Crystal  Case  Theory  Remark  Result
NH<sub>3</sub> adsorbed on the Ru(0001) surface precovered with 6.9 × 10^14 Cl atoms/cm²  lateral cell area: 1.02 nm²  optB88-vdW//rev-vdW-DF2  the same calculation in rev-vdW-DF2 missed its lab check on clean surfaces  chemisorption or physisorption energy (negative if bound) -1.19 eV; shift in adsorption energy vs. the clean surface (positive if weaker) -0.02 eV
CH<sub>3</sub> on CH<sub>2</sub>CHCHCH<sub>2</sub>-precovered Mo(110) (1.8 CH<sub>2</sub>CHCHCH<sub>2</sub>/nm²)  lateral cell area: 1.12 nm²  optB88-vdW//rev-vdW-DF2  the same calculation in rev-vdW-DF2 missed its lab check on clean surfaces; the layer has a lower arrangement that the search missed  chemisorption or physisorption energy (negative if bound) -2.52 eV; shift in adsorption energy vs. the clean surface (positive if weaker) 0.06 eV
AlF adsorbed on Rh(100)  -  RPBE//rev-vdW-DF2  the same calculation in rev-vdW-DF2 missed its lab check  chemisorption or physisorption energy (negative if bound) -3.21 eV; formation energy (reference species: Al(s), HF(g), H<sub>2</sub>(g)) -3.15 eV